{"compound": "Mg2SeTe", "space_group": "P4/mmm", "system": "(110) surface, 14.3 Å film", "method": "PBEsol", "γ_surf [J/m²]": 0.3}